Calculated properties

We ran DFT (PBEsol) on the close-packed A-step edge (square microfacet) on the (111) face of nickel (space group Fm-3m) (vicinal model: unreconstructed (557), single-height steps, terrace width = 12.0 Å) (remark: the same calculation in r2SCAN+rVV10 missed its lab check) and found that its ledge formation energy per edge repeat unit is 443 meV and its formation energy per unit length of step edge is 180.9 meV/Å.
We ran r2SCAN+rVV10 on rescaled PBEsol geometries on the [1-10] step on the (110) surface of rhodium (space group Fm-3m) (vicinal model: unreconstructed (5 5 -1), single-height steps, terrace width = 9.4 Å) (remark: this method missed its lab check; not converged with the slab's thickness or the k-mesh; run without spin, though a magnetic state lies lower) and found that its ledge formation energy per edge repeat unit is 10 meV and its formation energy per unit length of step edge is 3.6 meV/Å.